Calculated properties

[r2SCAN+rVV10] hydroxylated α-cristobalite SiO2(101) with 4.9 single silanols per nm², reaction O-Hf(MeCp)2(OMe)* + H2S → O-Hf(MeCp)2(SH)* + MeOH (co-reactant's ligand exchange; following O-H* + Hf(MeCp)2Me(OMe) → O-Hf(MeCp)2(OMe)* + CH4; the grafted Hf is bonded to one O of the surface), 1.63 nm² surface cell: transition-state interatomic distance of the H–O bond made in the reaction = 1.27 Å, transition-state interatomic distance of the Hf–S bond made in the reaction = 3.23 Å, transition-state interatomic distance of the S–H bond broken in the reaction = 1.57 Å, transition-state interatomic distance of the Hf–O bond broken in the reaction = 2.16 Å, lower bound on the TS imaginary frequency = 521 cm^-1